First-principles data

Crystal	Space group	Case	Method	Remark	Formation energy [eV]
Pt$_3$Hf$_2$Mg$_2$	R3m	neutral Hf on the Mg site (13-fold site), supercell size: 28 atoms, reference: pure elements	PBEsol	-	0.69
Cs3MnI5	I4/mcm	neutral I vacancy (next to 6 Cs), 36-atom cell, from the pure elements	optPBE-vdW	doubtful: it includes the strain energy of another functional's geometry	2.98
In$_2$AuPd$_9$	P4/mmm	neutral Pd vacancy defect (site 2 of 4), supercell size: 24 atoms, reference: pure elements	SCAN+rVV10	doubtful: it includes the strain energy of another functional's geometry	1.28
AlLuSi	Cmcm	neutral Si vacancy defect, supercell size: 36 atoms, reference: pure elements	r2SCAN	-	1.59
Li2CaZrAs4	P4mm	neutral Zr vacancy, 32-atom cell, from the pure elements	optB88-vdW	doubtful: it includes the strain energy of another functional's geometry	4.71
FeCo3Al2	P4/mmm	neutral Fe vacancy, 24-atom cell, from the pure elements	PET-OMat-S (machine-learned potential)	-	2.28
Sn$_3$Ti$_2$SSe$_9$	P1	neutral Se vacancy defect (site 7 of 9), supercell size: 30 atoms, reference: pure elements	MS-PBEl	doubtful: it includes the strain energy of another functional's geometry	0.53
AlAu$_3$Pd	C2/m	neutral Au self-interstitial, supercell size: 30 atoms, reference: pure elements	LDA	doubtful: it includes the strain energy of another functional's geometry	1.76
PtSn$_4$S$_9$Se	P3m1	neutral Sn vacancy defect (site 3 of 4), supercell size: 45 atoms, reference: pure elements	optB88-vdW	doubtful: it includes the strain energy of another functional's geometry	2.78
Ga3AlN2As2	Pm	neutral As-on-N antisite (next to 1 Al and 3 Ga), 32-atom cell, from the pure elements	r2SCAN+D3(BJ)-ATM	doubtful: it includes the strain energy of another functional's geometry	-0.51
SnGe$_3$Si$_{12}$	Cm	neutral Sn on the Ge site (site 3 of 3), supercell size: 48 atoms, reference: pure elements	r2SCAN	-	0.52
Ag2Ti2HfS6	P-31m	neutral S vacancy, 33-atom cell, from the pure elements	SCAN+rVV10	doubtful: it includes the strain energy of another functional's geometry	2.83
NbW2MoSe8	Cm	neutral W vacancy (site 1 of 2), 24-atom cell, from the pure elements	r2SCAN+D3(BJ)	-	3.64
ScGe$_2$TaO$_8$	I$\bar{4}$	neutral Ta on the Ge site (site 1 of 2), supercell size: 24 atoms, reference: pure elements	HSE06	-	-2.23
WTa$_4$C$_2$N$_3$	Cm	neutral C on the N site (site 1 of 3), supercell size: 30 atoms, reference: pure elements	PBEsol	-	2.19
PdKCsH$_2$	I4mm	neutral K on the Cs site, supercell size: 25 atoms, reference: pure elements	PBEsol	-	-0.10